Computed values

optB86b-vdW predicts that MgMoPt6 (space group P4/mmm) has a calculated band gap E<sub>g</sub> of 0.00 eV.
DFT-r2SCAN gives Ag<sub>2</sub>HgSiSe<sub>3</sub>Te (space group No. 8) (+1.5% equibiaxial strain in (001), other strain components zero) (remark: without LO-TO splitting) a highest Γ-point phonon frequency of 386 1/cm.